Simulation summary

Zn2Li2RbCsO4 (space group C222, orthorhombic), ε_[001] = -1%, uniaxial by DFT (r2SCAN) -> volume 14.5 Å³/atom
RbGeSbBr6 (space group P312), +1% uniaxial strain along [0001] by hybrid DFT (HSE06) -> theoretical band gap 3.43 eV
GaLiSeS (space group I2_12_12_1, orthorhombic), +1.5% biaxial (001) strain at constant perpendicular cell length by HSEsol (remark: without LO-TO splitting) -> highest zone-center phonon 348 cm-1
NbTa2Si (space group Ama2, orthorhombic) by optB88-vdW (remark: doubtful: the cell and its end members may not have kept one structure) -> energy of mixing from Nb3Si and Ta3Si in the Pm-3n structure 2.944 meV/atom
HgLaPO (space group P4/nmm, tetragonal) by r²SCAN+rVV10 -> hole mass (harmonic mean over directions) 0.361 m_e
Ni2V3Nb (space group Fmm2, orthorhombic), cell parameters taken from Ta3NbNi2 by DFT (r2SCAN) -> mean distance to the nearest neighbour 2.558 Å, mean distance from the V site to its 15 nearest neighbours 2.983 Å
CsSnBr3 (space group I4/mcm) by hybrid DFT (HSE06) -> theoretical band gap 1.16 eV
BSi2As (space group I-42d, tetragonal), (001)-plane biaxial strain: -0.75% by PET-MAD-S 1.6+D3(BJ) (machine-learned potential) -> lowest optical phonon at the zone centre (negative if imaginary) 155.8 cm⁻¹
Ni3Mo (space group Pm-3n, cubic) by PET-OMAD-S (machine-learned potential) (remark: without LO-TO splitting) -> highest zone-center phonon 402 cm-1
GaInMn6C2 (space group Fm-3m, cubic) by DFT (r2SCAN) -> formation energy -0.16 eV/atom
CuCdZr (space group P-6m2, hexagonal) by MACE-MPA-0 (machine-learned potential) -> elastic constant C44 32.51 GPa, Poisson's ratio (Hill average) 0.317, longitudinal speed of sound in a polycrystal 4.306 km/s, transverse speed of sound in a polycrystal 2.228 km/s, elastic Debye temperature 281.5 K
LaFCl2 (space group R3m, rhombohedral) by vdW-DF2 -> volume 25.3 Å³/atom
AlGaS3 (space group Cc, monoclinic), ε_[001] = +1.5%, uniaxial by DFT (r2SCAN) -> volume 22.1 Å³/atom
Sc2Rh3Ge (space group R-3m) by MACE-MPA-0 (machine-learned potential) -> elastic constant C44 35.43 GPa, Poisson's ratio (Hill average) 0.334, longitudinal speed of sound in a polycrystal 5.252 km/s, transverse speed of sound in a polycrystal 2.619 km/s, elastic Debye temperature 342.8 K
HfTiSe4 (space group P21) by B1WC (remark: doubtful: it includes the strain energy of another functional's geometry) -> energy of mixing from HfSe2 and TiSe2 in the P21/c structure 13.38 meV/atom
In6Hf4ZnMg (space group C2/m, monoclinic) by hybrid DFT (HSE06) -> volume 21.0 Å³/atom
ZnAu2Cu (space group P4mm, tetragonal) by r²SCAN-L -> density of states within about 0.2 eV of the Fermi level 0.266 states/eV per atom, mean Fermi velocity 11.56 10⁵ m/s
ZnCoV4 (space group P4/mmm, tetragonal) by DFT (r2SCAN) -> volume 12.8 Å³/atom
V2Ti4C3 (space group P31m, trigonal) by DFT (PBEsol) -> volume 12.0 Å³/atom
L12 Pd3Pt by BEEF-vdW -> density of states within about 0.2 eV of the Fermi level 2.155 states/eV per atom, mean Fermi velocity 2.425 10⁵ m/s, Drude plasma energy (mean over directions) 6.531 eV, resistivity times mean free path, ρλ (mean over directions) 4.614 10⁻¹⁶ Ω m²
TaLaPO (space group P4/nmm, tetragonal) by MACE-MPA-0 (machine-learned potential) -> lowest optical phonon at the zone centre (negative if imaginary) 30.56 cm⁻¹
Al2Mg2CaN4 (space group Cm, monoclinic) by DFT (r2SCAN) -> static dielectric constant 15.0
Ba2NF (space group R-3m, rhombohedral), under an applied pressure of 8 GPa by r²SCAN+D4 (remark: doubtful) -> mean electronic relative permittivity 5.159, long-wavelength refractive index (mean over directions) 2.271
WTaN2 (space group Cmc2_1, orthorhombic) by DFT (PBEsol) -> resistivity at 300 K 25.1 μΩ cm
Cu3Pd (space group Pmm2, orthorhombic) by DFT (r2SCAN) -> electron-phonon coupling constant λ 0.125, electrons' mean free path at 300 K 33.60 nm
Sc2PtAg (space group P4/mmm) by r²SCAN+SOC (remark: doubtful) -> density of states within about 0.2 eV of the Fermi level 0.598 states/eV per atom
MoN (space group P63/mmc), at 4.5 GPa by TPSS -> density of states within about 0.2 eV of the Fermi level 0.376 states/eV per atom
SnPt7 (space group Fm-3m, cubic) by PET-MAD-S 1.6 (machine-learned potential) -> longitudinal speed of sound in a polycrystal 3.902 km/s, transverse speed of sound in a polycrystal 1.561 km/s, elastic Debye temperature 209.7 K
B3Sb2P (space group Cmc21) by hybrid DFT (HSE06) (remark: doubtful: it includes the strain energy of another functional's geometry) -> energy of mixing from BP and BSb in the P63mc structure 44.44 meV/atom
NbGaBa2O6 (space group Fm-3m, cubic) by DFT (PBEsol) -> lowest optical phonon at the zone centre (negative if imaginary) 125.6 cm⁻¹, mean electronic relative permittivity 5.112, mean lattice thermal conductivity at 300 K 7.122 W/(m K), mean lattice thermal conductivity at 300 K with a single isotope of each element 7.158 W/(m K), long-wavelength refractive index (mean over directions) 2.261, birefringence (extraordinary less ordinary index) 0.000
Ga2Sc2La (space group I4/mmm, tetragonal) by DFT (PBEsol) -> lowest optical phonon at the zone centre (negative if imaginary) 107.2 cm⁻¹, resistivity from phonons at 300 K (in the basal plane) 63.91 μΩ cm, resistivity from phonons at 300 K (along c) 30.66 μΩ cm, electron-phonon coupling constant λ 0.305, electrons' mean free path at 300 K 4.449 nm
TiHfS2Se2 (space group C2/m, monoclinic) by DFT-LDA -> density of states within about 0.2 eV of the Fermi level 0.141 states/eV per atom